Computed values

| compound | symmetry | case | theory | result |
|---|---|---|---|---|
| Mg3IrAl3Ge2 | P-62m | 193Ir Mössbauer parameters | r²SCAN | isomer shift at Ir nuclei with respect to a metallic Ir absorber 1.02 mm/s |
| Rh2IrInB | P4/mmm | 193Ir Mössbauer parameters | r²SCAN | isomer shift at Ir nuclei with respect to a metallic Ir absorber -1.03 mm/s |
| Sr2NiIrGe2 | Ibam | 193Ir Mössbauer spectrum | r2SCAN+rVV10 | isomer shift at Ir nuclei with respect to a metallic Ir absorber -0.17 mm/s |
| Tb6IrI10 | P-1 | 193Ir Mössbauer parameters | r2SCAN+rVV10 | isomer shift at Ir nuclei with respect to a metallic Ir absorber 3.42 mm/s |
| LaIr2B2C | I4/mmm | 193Ir Mössbauer parameters | r²SCAN | isomer shift at Ir nuclei with respect to a metallic Ir absorber 0.47 mm/s |
| La2IrZn16 | R3m | 193Ir Mössbauer spectrum | r²SCAN | isomer shift at Ir nuclei with respect to a metallic Ir absorber -0.69 mm/s |
| Rh5Ir | Amm2 | 193Ir Mössbauer parameters | r²SCAN | isomer shift at Ir nuclei with respect to a metallic Ir absorber 0.57 mm/s |
| CrNi2Ir2 | Immm | 193Ir Mössbauer parameters | r²SCAN | isomer shift at Ir nuclei with respect to a metallic Ir absorber 1.09 mm/s |
| ordered Hf0.5Zr0.5FeIrAl | P-4m2 | 193Ir Mössbauer parameters | r²SCAN | isomer shift at Ir nuclei with respect to a metallic Ir absorber 0.82 mm/s |
| Ce6IrBr10 | P-1 | 193Ir Mössbauer parameters | r²SCAN | isomer shift at Ir nuclei with respect to a metallic Ir absorber 3.66 mm/s |
| CaIrAs | Cmcm | 193Ir Mössbauer parameters | r²SCAN | isomer shift at Ir nuclei with respect to a metallic Ir absorber -0.51 mm/s |
| Y3Rh2Ir | P4/mmm | 193Ir Mössbauer parameters | r²SCAN | isomer shift at Ir nuclei with respect to a metallic Ir absorber 1.52 mm/s |
| CaIrAsO6 | P-31c | 193Ir Mössbauer parameters | r²SCAN | isomer shift at Ir nuclei with respect to a metallic Ir absorber -0.01 mm/s |
| Sr2HfIrO6 | Fm-3m | 193Ir Mössbauer spectrum | r²SCAN | isomer shift at Ir nuclei with respect to a metallic Ir absorber -1.02 mm/s; QS(Ir) 0.00 mm/s |
| BiIrS | P21/c | 193Ir Mössbauer parameters | r²SCAN | isomer shift at Ir nuclei with respect to a metallic Ir absorber -0.79 mm/s |
| MgNiIr | Imma | 193Ir Mössbauer parameters | r²SCAN | isomer shift at Ir nuclei with respect to a metallic Ir absorber 1.39 mm/s |